DFT results

At the LDA level, TiO₂:Al,H (rutile, 1 Al_Ti + 1 H_i in 8 f.u.) (lowest arrangement found, (101) film clamped to the lattice of MoO2, space group P1, the ideal rutile cell's axes, single domain at 0 K and fixed strain) (remark: the same calculation in r2SCAN+rVV10 missed its lab check; for one orientation of the dopants; the cell is polar, so this may be a frozen ferroelectric's response; r2SCAN+rVV10 missed a lab check of how strain shifts anatase's soft mode; undoped rutile TiO2 comes out much too soft) shows a polarization induced by 1 MV/cm (normal to the film, in the softer sense) of 6.78 μC/cm² and an energy density stored at 1 MV/cm (normal to the film, in the softer sense) of 3.37 J/cm³.
At the one-shot HSE06 on r2SCAN+rVV10 orbitals and geometries level, an isolated AlN(0001) slab of 6 cation planes built from the P6_3mc wurtzite phase (2×2 cell, with 3 × (Cl⁻ added on the positive face and H⁺ added on the negative face) per 33 Å² cell) (remark: not checked against measurements; sensitive to the arrangement of H; the k-mesh can miss a band edge) shows an ionisation energy (polarization's positive face) of 8.63 eV, an ionisation energy (polarization's negative face) of 4.19 eV, an electron affinity (polarization's positive face) of 5.25 eV, an electron affinity (polarization's negative face) of 0.81 eV and a calculated band gap (counting any surface states) of 3.38 eV.
At the ωB97M-V//ωB97X-D3(BJ) level, gaseous SnCl2(NHMe2) (name: dichloro(dimethylamine)tin) shows a change in the cation's energy on relaxing from the neutral's geometry of -0.49 eV.
At the r²SCAN level, sulfur trapped by the aluminum vacancy in ScAl₃ (Pm3̄m, No. 221) (S next to 8 Al and 4 Sc, including the vacancy's formation, S taken from S2 gas, removed Al referred to the pure element) (remark: not checked against measurements) shows a solution energy (without zero-point energy) of 0.06 eV and a solution energy (with zero-point energy) of 0.06 eV.
According to a collision-limit estimate on CCSD(T)//PBE0-D3(BJ), the gas-phase reaction Ti(C5Me5)H3 → Ti(C5Me5)H2 + H (remark: not checked against measurements; a structure keeps a stray imaginary mode) has a log10 of an upper bound on the high-pressure rate constant in s⁻¹ (200 °C) of -9.3, a log10 of an upper bound on the high-pressure rate constant in s⁻¹ (300 °C) of -4.5 and a log10 of an upper bound on the high-pressure rate constant in s⁻¹ (400 °C) of -1.0.
At the B3LYP-D4/C-PCM level, the aqueous cleavage of the Si-Si bond of SiH(SiH3)(OH)-SiH3 (a cluster model of silicon) by acid hydrolysis with H3O⁺ (3 further explicit waters, etchant at 1 mol/L, associative path) (remark: this method missed its lab check; probably too high, as the hydronium must stay beside the bond) shows a Gibbs energy rise at 25 °C (between the two points that set ωB97M-V's barrier) of 168.6 kJ/mol.
At the PBE0-D4//rev-vdW-DF2 level, solid Hf(C8H13O3)4 (C8H13O3 has SMILES CC([O-])=CC(=O)OC(C)(C)C) (molecular crystal, space group I41/a, 2 formula units per primitive cell, hypothetical packing copied from the Zr analogue) (remark: the same calculation in rev-vdW-DF2 missed its lab check on differences between like compounds) shows a static sublimation energy (no vibrations) of 165.9 kJ/mol, a sublimation enthalpy at 298 K of 161.6 kJ/mol and a D4 dispersion part of the static sublimation energy of 184.0 kJ/mol.
At the r²SCAN level, Au self-diffusion in bulk fcc Au (remark: this method missed its lab check) shows a formation energy of the Au vacancy of 0.43 eV and a formation energy of the Au self-interstitial of 3.18 eV.
At the transition-state theory on rev-vdW-DF2//r2SCAN+rVV10 level, tetrakis(ethylmethylamido)hafnium adsorbed on a full inhibitor layer of pyridine (bound by pyridine → C5H4N* + ½ H2; 4.7 per nm²) on W (110), bare (1.48 nm² cell, gas at 10 Pa) (remark: not checked against measurements; with estimated vibrations) shows a log10 of the equilibrium fractional coverage by the intact molecule, ignoring reactions (250 °C) of -11.5.
At the r²SCAN level, vacancy-mediated copper diffusion in NbC (Fm3̄m, No. 225) (on C's site, paired with a vacancy of C) (remark: not checked against measurements; activation energies built on it missed their lab check) shows a migration barrier (in all three dimensions) of 2.63 eV and a top of the highest hop in which the guest moves (above the lowest guest-vacancy pair) of 2.25 eV.
According to r²SCAN, the (22-47)[1-100] symmetric tilt grain boundary in hcp Ru has a radius of the largest interstitial hole, to the nearest nucleus of 2.26 Å.
According to r²SCAN, substitutional germanium on the magnesium site in rock-salt MgO (charge +2, atom: O with 1 Ge at 1.94 Å and 5 Mg at 2.14 to 2.33 Å, 1.9 Å from the defect) has a Bader charge of O (ground state) of -1.55 e and a change in the Bader charge of O (from the perfect crystal) of 0.12 e.
According to HSE06 on r2SCAN geometries, an O atom (bonded to 1 Ga and 2 Zn; 3.00 Å from the defect) at an O vacancy (charge 0; the missing O was bonded to 2 Ga and 2 Zn; nearest metals Ga at 1.4 Å, Ga at 1.6 Å, Zn at 2.1 Å, Zn at 2.5 Å and Zn at 3.3 Å) in In-Ga-Zn oxide (amorphous, 1:3:6 metal atomic ratio) (remark: such values missed their lab check; a learned potential made the glass) has a quadrupole coupling C_Q of ¹⁷O of 4.67 MHz.
According to PBEsol, the (-203) twin boundary in β-Ga2O3 (remark: not checked against measurements; may depend on the cell's size) has a work of separation of 1.53 J/m².
At the PBEsol on r2SCAN geometries level, the model's 5 W atoms bonded to nine W and two O in the electrode in a stack of monoclinic HfO2(010) between W(110) electrodes with 5.6 more O per nm² (remark: atoms' shifts narrowly missed their lab check; one small model of the interface) shows a mean initial-state W 4f binding-energy shift (relative to the mean line inside the electrode) of 0.35 eV, a lowest initial-state W 4f binding-energy shift (relative to the mean line inside the electrode) of 0.28 eV and a highest initial-state W 4f binding-energy shift (relative to the mean line inside the electrode) of 0.46 eV.
At the RPBE//r2SCAN+rVV10 level, a-InGaZnO₄ with surface OH (rearranged structure) after OH → F exchange at 3.4 sites/nm² (1.16 nm² cell) (remark: one patch of a glass that a learned potential made) shows a shift of the vacuum level from the unmodified surface (against the potential deep in the slab) of 0.91 eV.